First-principles data

| Compound | Case | Functional | Remark | Energy of mixing from CdGeBr6 and CdGeCl6 as such sheets [meV/atom] |
|---|---|---|---|---|
| CdGeBr₄Cl₂ | 2D sheet | SevenNet-0 (machine-learned potential) | doubtful: the cell and its end members may not have kept one structure | 3.628 |